According to DFT (r2SCAN), interstitial He in RhAl (space group Pm-3m) (another low site, He next to 1 Al, 1.05 Å from the nearest ideal Al site) has a shortest He-Al interatomic distance of 1.53 Å.